DFT results

compound & case & theory & Mg-Ge bond length of the newly formed bond in the product [Å] & C-Ge bond length of the newly formed bond in the product [Å] \\
\hline
bare Ge(100), with buckled dimers (p(2×2)) & reaction MgCp2 → Mg(C5H5)* + C5H5* (dissociative adsorption), 1.28 nm² cell & r2SCAN+rVV10 & 2.81 & 2.05 \\